Simulation summary

orthorhombic Mn3SeTe2 (Imm2, no. 44) was studied in SevenNet-0 (machine-learned potential), where its arithmetic mean of the Voigt and Reuss shear moduli equals 9.14 GPa and its E_VRH equals 25.69 GPa. Within LDA, SnSiO4 (Cmmm) (+2.4% biaxial strain in the (001) plane) is found to have a lowest optical phonon frequency at Γ (imaginary shown as negative) of 114.9 cm-1. monoclinic ordered K0.5Na0.5Co2Se2 (C2/m, no. 12) (biaxial ε∥ = +1.5%, (001) plane) was studied in PBEsol, where its mean density of states in a window of roughly ±0.2 eV centred on EF equals 0.800 states/eV per atom, its near-EF spin polarization equals 29.67 % and its highest spin magnetic moment among all atomic sites equals 0.968 μB. Within PBE0@PBE, orthorhombic ZnSiN2 (Pna2_1, no. 33) (biaxially strained by +1% in the (001) plane, cell otherwise fixed) is found to have a computed bandgap of 5.38 eV. monoclinic ordered ZrAs1.25P0.75 (Pm, no. 6) was studied in PET-OMAD-S (machine-learned potential), where its E_f equals -0.97 eV atom⁻¹. Within AM05, TiFe (Pm-3m) (+3.6% biaxial strain in the (001) plane) is found to have a Fermi-surface average of vF of 3.813 10⁵ m/s, an elastic strain energy of 44.29 meV atom⁻¹ and an avg. in-plane stress (+ = tension) of 15.17 GPa. B1 HfN (biaxial ε∥ = -1%, (001) plane) was studied in PBEsol (remark: without LO-TO splitting), where its maximum zone-center phonon frequency (no LO-TO splitting) equals 541 cm-1. Within PBEsol, cubic Cu3Ag2Se4 (P-43m, no. 215) (biaxial ε∥ = +1.6%, (001) plane) is found to have an elastic strain energy of 1.552 meV atom⁻¹ and an avg. in-plane stress (+ = tension) of 0.760 GPa.